Calculated properties

bare Ru(0001) surface, reaction HfCl4 → HfCl3* + Cl* at a full inhibitor layer of C6H6 (bound by C6H6 → C6H6*; 2.5 per nm²), at a gas pressure of 10 Pa, in a 1.57 nm² simulation cell by transition-state theory on rev-vdW-DF2//r2SCAN+rVV10 (remark: not checked against measurements; the inhibitors move aside, over an unknown barrier; the product can fall back, so it assumes a further step that takes 1 s; with estimated vibrations) → log10 of the net rate per site in s⁻¹, ignoring competing reactions (150 °C) -13.7, log10 of the net rate per site in s⁻¹, ignoring competing reactions (250 °C) -13.6, log10 of the net rate per site in s⁻¹, ignoring competing reactions (350 °C) -13.5
β-phase Si₃N₄(0001) covered by 6.0 OH and 6.0 NH per nm², reaction O-H* + MoO2Cl2 → O-MoO2Cl* + HCl at a full inhibitor layer of bis(dimethylamino)dimethylsilane (bound by SiMe2(NMe2)2 + H* → SiC4H12N* + C2H7N; 2.0 per nm²), less one molecule per cell,, at a gas pressure of 10 Pa, in a 1.50 nm² simulation cell by transition-state theory on rev-vdW-DF2//r2SCAN+rVV10 (remark: not checked against measurements; the slab has a lower form; with estimated vibrations) → log10 of the net rate per site in s⁻¹, ignoring competing reactions (250 °C) -2.2, log10 of the net rate per site in s⁻¹, ignoring competing reactions (400 °C) -1.7, log10 of the net rate per site in s⁻¹, ignoring competing reactions (550 °C) -1.4
amorphous SiO₂ surface with an OH density of 4.1 nm⁻², reaction O-H* + Ru(cymene)(chd) → O-Ru(cymene)(chd·H)* (Ru(cymene)(chd) = (1,3-cyclohexadiene)(p-cymene)ruthenium) at a full inhibitor layer of acetic acid (bound by AcOH + OH* → C2H3O2* + H2O; 3.4 per nm²), less one molecule per cell,, at a gas pressure of 10 Pa, in a 1.45 nm² simulation cell by transition-state theory on optB88-vdW//r2SCAN+rVV10 (remark: not checked against measurements; an unconfirmed saddle; one patch of a glass that a learned potential made; the product can fall back, so it assumes a further step that takes 1 s; the slab has a lower form; with estimated vibrations) → log10 of the net rate per site in s⁻¹, ignoring competing reactions (150 °C) -9.7, log10 of the net rate per site in s⁻¹, ignoring competing reactions (250 °C) -11.0, log10 of the net rate per site in s⁻¹, ignoring competing reactions (350 °C) -11.8
bare Mo(110) surface, reaction [C4H9O3P]H* + Ru(EtCp)2 → [C4H9O3P]Ru(EtCp)* + EtCpH (Ru(EtCp)2 = bis(ethylcyclopentadienyl)ruthenium) at a full inhibitor layer of butylphosphonic acid (bound by BuPO3H2 → PC4H10O3* + ½ H2; 5.9 per nm²), at a gas pressure of 10 Pa, in a 1.54 nm² simulation cell by transition-state theory on r2SCAN+rVV10 (remark: not checked against measurements; a structure isn't fully relaxed; from a constrained structure, not a true saddle; the final products' energy is unknown; with estimated vibrations) → log10 of the net rate per site in s⁻¹, ignoring competing reactions (150 °C) -91.8, log10 of the net rate per site in s⁻¹, ignoring competing reactions (250 °C) -74.5, log10 of the net rate per site in s⁻¹, ignoring competing reactions (350 °C) -62.8